Simulation summary

When lanthanum yttrium aluminum oxide (LaYAl2O6) (space group Imm2, No. 44) is calculated with r²SCAN, the mean separation ⟨d⟩ between yttrium and its 12 closest neighbors is 2.657 Å.